| Formula | System | Method | Remark | log10 of net reaction events per site per second at 150 °C, disregarding competing reactions | log10 of net reaction events per site per second at 250 °C, disregarding competing reactions | log10 of net reaction events per site per second at 350 °C, disregarding competing reactions |
|---|---|---|---|---|---|---|
| a-SiO2 slab with 4.1 surface OH per nm² | reaction Ru(tmm)(CO)3 → Ru(tmm)(CO)2* + CO (Ru(tmm)(CO)3 = tricarbonyl(trimethylenemethane)ruthenium) at a full inhibitor layer of trimethoxy(propyl)silane (bound by Si(nPr)(OMe)3 + H* → SiC5H13O2* + CH4O; 2.8 per nm²), less one molecule per cell,, 1.45 nm² cell, gas at 10 Pa | transition-state theory on rev-vdW-DF2//r2SCAN+rVV10 | not checked against measurements; an unconfirmed saddle; one patch of a glass that a learned potential made; the separated products may be too high; the slab has a lower form; with estimated vibrations | -16.5 | -13.7 | -11.8 |